With LDA, we obtain for AlAs$_3$BGa [P3m1, trigonal] (under biaxial strain of +3% in the (11-20) plane, other dimensions fixed) (remark: doubtful: the gap is so narrow that the bands may be crossed or inverted) a calculated E$_g$ of 0.12 eV.
With WC, we obtain for RhZn [Pm-3m, cubic] a near-Fermi-level density of states (DOS, window half-width ≈ 0.4 eV) of 0.914 states/eV per atom.
Calculations on half-Heusler YNiBi [F-43m] with PBEsol yield an aggregate compressional wave velocity V$_P$ of 4.253 km s⁻¹, a transverse sound velocity v$_t$ of the polycrystalline aggregate of 2.467 km s⁻¹ and a Debye temperature (elastic) of 292.1 K.
Calculations on AgRu3 [I4/mmm] with r²SCAN yield a room-temperature resistivity of 30.1 μΩ-cm.